ωB97M-V//ωB97X-D3(BJ) run on gas-phase dissociation Mg(EtCp)(NH2)⁺ → Mg(NH2) + EtCp⁺ (remark: not checked against measurements; a ground state's spin is unsure) finished: dissociation energy at 0 K = 3.46 eV
ωB97M-V//ωB97X-D3(BJ) run on Fe(CO)4(PF3)⁺ → Fe(CO)4⁺ + PF3 (gas phase) (remark: not checked against measurements; far from the other functionals; the double hybrid and the other functionals disagree; a ground state's spin is unsure) finished: dissociation energy at 0 K = 0.97 eV
ωB97M-V//ωB97X-D3(BJ) run on gas-phase fragmentation of the Cr(CO)4(PF3)⁻ anion to Cr(CO)4⁻ and neutral PF3 (remark: not checked against measurements) finished: dissociation energy at 0 K = 2.14 eV
ωB97M-V//ωB97X-D3(BJ) run on gas-phase dissociation Ti(OMe)4(AsH3)⁺ (in loosely held pieces) → Ti(OMe)4⁺ + AsH3 (remark: not checked against measurements) finished: dissociation energy at 0 K = 1.79 eV
ωB97M-V//ωB97X-D3(BJ) run on gas-phase dissociation ScCp2Br⁺ → ScCpBr + Cp⁺ (remark: not checked against measurements) finished: dissociation energy at 0 K = 4.32 eV
ωB97M-V//ωB97X-D3(BJ) run on gas-phase dissociation NbHEt4⁺ (rearranged) → NbEt4⁺ (rearranged) + H (remark: not checked against measurements) finished: dissociation energy at 0 K = 2.37 eV
ωB97M-V//ωB97X-D3(BJ) run on ZrF4(PH3)⁻(g, loose complex) → ZrF3(PH3)⁻(g, loose complex) + F(g) (remark: not checked against measurements) finished: dissociation energy at 0 K = 6.30 eV
ωB97M-V//ωB97X-D3(BJ) run on gas-phase dissociation CoCl2(thf)⁻ (in loosely held pieces) → CoCl(thf)⁻ (as loosely held pieces) + Cl, thf: tetrahydrofuran (remark: not checked against measurements) finished: dissociation energy at 0 K = 5.31 eV
ωB97M-V//ωB97X-D3(BJ) run on gas-phase dissociation CrO2(OiPr)2⁺ → CrO2(OiPr) + OiPr⁺ (rearranged) (remark: not checked against measurements; the double hybrid and the other functionals disagree; the ion is at best metastable) finished: dissociation energy at 0 K = -1.07 eV
ωB97M-V//ωB97X-D3(BJ) run on gas-phase dissociation MgCp(CF3)⁻ → Mg(CF3) + Cp⁻ (remark: not checked against measurements) finished: dissociation energy at 0 K = 2.24 eV
ωB97M-V//ωB97X-D3(BJ) run on gas-phase dissociation GaCp3⁺ (rearranged) → GaCp2 + Cp⁺ (remark: not checked against measurements) finished: dissociation energy at 0 K = 3.31 eV